First-principles data

hexagonal silicon disulfide (SiS$_{2}$) (P6$_{3}$/mmc) by r2SCAN meta-GGA (remark: doubtful: it includes the strain energy of another functional's geometry) -> energy difference ΔE with respect to the Ibam phase 626.5 meV atom⁻¹